orthorhombic W$_3$MoS$_4$Se$_4$ [Pmm2, No. 25], W$_{S}$ (q = 0) defect (next to 1 Mo and 2 W), 24-atom cell by rev-vdW-DF2 → average displacement of first-nearest-neighbor atoms away from the defect site -0.071 Å, greatest distance moved by any host atom 0.088 Å
B2 MgPd, Pd$_{Mg}$ (q = 0) defect, 32-atom cell by r2SCAN → average displacement of first-nearest-neighbor atoms away from the defect site 0.036 Å, greatest distance moved by any host atom 0.066 Å
cubic dirubidium sulfide, Vac$_{S}$ (q = 0) defect, 24-atom cell by PBE → average displacement of first-nearest-neighbor atoms away from the defect site 0.123 Å, greatest distance moved by any host atom 0.123 Å
trigonal WMoSeSTe$_2$ [P3m1, No. 156], Vac$_{S}$ (q = 0) defect (next to 3 Mo), 36-atom cell by rev-vdW-DF2 → average displacement of first-nearest-neighbor atoms away from the defect site 0.235 Å, greatest distance moved by any host atom 0.382 Å
tetragonal PtCuAl$_4$ [I422, No. 97], Al$_{Pt}$ (q = 0) defect, 24-atom cell by r2SCAN → average displacement of first-nearest-neighbor atoms away from the defect site 0.027 Å, greatest distance moved by any host atom 0.110 Å
InGaN2 [P3m1], neutral In vacancy (site 2 of 2), 32-atom cell by PBEsol → average displacement of first-nearest-neighbor atoms away from the defect site 0.108 Å, greatest distance moved by any host atom 0.184 Å
trigonal NbMoSe$_3$Te [P3m1, No. 156], Vac$_{Mo}$ (q = 0) defect, 24-atom cell by r2SCAN+D3(BJ) → average displacement of first-nearest-neighbor atoms away from the defect site 0.040 Å, greatest distance moved by any host atom 0.094 Å
RbYS2 [R-3m], neutral Rb vacancy, 28-atom cell by PBE → average displacement of first-nearest-neighbor atoms away from the defect site 0.030 Å, greatest distance moved by any host atom 0.124 Å